DFT results

At the r2SCAN level, the hafnium ruthenium iridium boride HfRu₂IrB (space group P4/mmm, tetragonal) shows a highest NQR transition frequency for Ru of 13.9 MHz, a Vzz at the Ir nucleus of -16.3 ×10²¹ V/m², an asymmetry parameter of the electric field gradient at Ir of 0.00, a magnitude of the Ir quadrupole coupling constant of 321 MHz and a highest NQR transition frequency for Ir of 160 MHz.
At the r2SCAN level, CrRu2Ir5 (space group Fmm2) shows a highest NQR transition frequency for Ru of 2.78 MHz.
At the r2SCAN level, HgMnIO6 (space group C2) shows a highest NQR transition frequency for Mn of 11.9 MHz.
At the r2SCAN level, NiPdPtAl (space group I-4m2) shows a highest NQR transition frequency for Pd of 10.9 MHz, a Vzz at the Pt nucleus of -5.50 ×10²¹ V/m², an asymmetry parameter of the electric field gradient at Pt of 0.07, a Vzz at the Al nucleus of -0.11 ×10²¹ V/m² and an asymmetry parameter of the electric field gradient at Al of 0.07.